Computed values

When a neutral missing magnesium atom in cubic Ba3MgO (Pm-3m) (cell size N_atoms = 40) is calculated with HISS, the average DOS within approximately ±0.4 eV of the Fermi level is 0.698 states/eV per atom.

When cubic PdGa (P213) is calculated with HISS, the average DOS within approximately ±0.4 eV of the Fermi level is 0.231 states/eV per atom.

We ran mBEEF on monoclinic La2Ag2O5 (C2/m) and found that its average DOS within approximately ±0.4 eV of the Fermi level is 0.211 states/eV per atom.

We ran hybrid DFT (HSE06) on HfTiTa2Ge2 (I4mm) and found that its average DOS within approximately ±0.4 eV of the Fermi level is 0.379 states/eV per atom.

We ran r2SCAN+rVV10 on a neutral Mo vacancy (site 2 of 2) in Mo2VSe6 (Cm) (27-atom cell) and found that its average DOS within approximately ±0.4 eV of the Fermi level is 0.382 states/eV per atom, its spin polarization ratio near the Fermi energy is -5.61 %, its total magnetic moment per cell is 0.567 Bohr magnetons and its maximum local spin moment is 0.628 Bohr magnetons.

When a hafnium atom occupying an iridium lattice site in hexagonal IrAl3 (P63/mmc) (5.56% Hf doping) is calculated with hybrid DFT (HSE06), the average DOS within approximately ±0.4 eV of the Fermi level is 0.127 states/eV per atom.

When a hafnium atom occupying a niobium lattice site in cubic NbCo4Ni (F-43m) (1 of 4 replaced) is calculated with DFT (r2SCAN), the average DOS within approximately ±0.4 eV of the Fermi level is 1.070 states/eV per atom, the spin polarization ratio near the Fermi energy is -59.89 % and the maximum local spin moment is 1.773 Bohr magnetons.

We ran HISS on monoclinic Ti3Hf2C2N3 (C2) and found that its average DOS within approximately ±0.4 eV of the Fermi level is 0.270 states/eV per atom.

When a neutral Y interstitial in La6YS8 (I4/mmm) (30-atom cell) is calculated with AM05, the average DOS within approximately ±0.4 eV of the Fermi level is 0.499 states/eV per atom.

We ran DFT (r2SCAN) on In substituting for Ta in D022 TaAl3 (I4/mmm) (1 in 9) and found that its average DOS within approximately ±0.4 eV of the Fermi level is 0.242 states/eV per atom.

When orthorhombic Hf15PdN16 (Fmm2) is calculated with HSE12s, the average DOS within approximately ±0.4 eV of the Fermi level is 0.235 states/eV per atom.

We ran optB86b-vdW on a neutral ruthenium-on-silicon antisite defect in tetragonal Ru3GeSi2 (P4/mmm) (cell size N_atoms = 24) and found that its average DOS within approximately ±0.4 eV of the Fermi level is 0.347 states/eV per atom.

When a nitrogen atom occupying a sulfur lattice site in monoclinic Nb3S (C2) (1 of 8 replaced) is calculated with N12, the average DOS within approximately ±0.4 eV of the Fermi level is 0.666 states/eV per atom.

When Mn substituting for Cu (next to 6 Co and 6 Cu) in Co3Ag3Cu2 (R3m) (25% Mn) is calculated with DFT (PBEsol), the average DOS within approximately ±0.4 eV of the Fermi level is 0.768 states/eV per atom, the spin polarization ratio near the Fermi energy is -36.94 %, the total magnetic moment per cell is 11.8 Bohr magnetons and the maximum local spin moment is 2.175 Bohr magnetons.

When a lithium atom occupying a silicon lattice site (next to 4 Si and 4 Zr) in monoclinic zirconium disilicide (ZrSi2) (C2/c) (1 of 20 replaced) is calculated with r2SCAN+SOC, the average DOS within approximately ±0.4 eV of the Fermi level is 0.226 states/eV per atom.

When trigonal Hf2ZrTi3N6 (P3m1) is calculated with DFT (r2SCAN), the average DOS within approximately ±0.4 eV of the Fermi level is 0.307 states/eV per atom.

When monoclinic Ge4Si11C (Cm) is calculated with GFN1-xTB (tight binding), the average DOS within approximately ±0.4 eV of the Fermi level is 0.106 states/eV per atom.

When a cadmium atom occupying a gallium lattice site in trigonal Sc3NiGa2Al3 (P31m) (1 of 6 replaced) is calculated with mBEEF, the average DOS within approximately ±0.4 eV of the Fermi level is 0.343 states/eV per atom.

We ran DFT (r2SCAN) on a neutral missing hafnium atom in orthorhombic HfRhSi (Pnma) (cell size N_atoms = 24) and found that its average DOS within approximately ±0.4 eV of the Fermi level is 0.554 states/eV per atom.

When a neutral missing yttrium atom in trigonal Mg3Y3AgZn2 (P31m) (cell size N_atoms = 27) is calculated with DFT (r2SCAN), the average DOS within approximately ±0.4 eV of the Fermi level is 0.764 states/eV per atom.

When Ga substituting for Pt in Pt2Si (I4/mmm) (12.5% Ga) is calculated with DFT (LDA), the average DOS within approximately ±0.4 eV of the Fermi level is 0.365 states/eV per atom.

We ran hybrid DFT (HSE06) on a silver atom occupying an iridium lattice site (next to 4 Ir and 4 Ni) in orthorhombic La2Ir5Ni5 (Pmmm) (20% Ag doping) and found that its average DOS within approximately ±0.4 eV of the Fermi level is 0.619 states/eV per atom.

We ran hybrid DFT (HSE06) on Au substituting for Ga in HfCuGaAl (Pmmm) (1 in 8) and found that its average DOS within approximately ±0.4 eV of the Fermi level is 0.304 states/eV per atom.

We ran HSE12 on Mg substituting for Sc (site 2 of 2) in Sc4ZrPd5 (P4/mmm) (12.5% Mg) and found that its average DOS within approximately ±0.4 eV of the Fermi level is 0.534 states/eV per atom.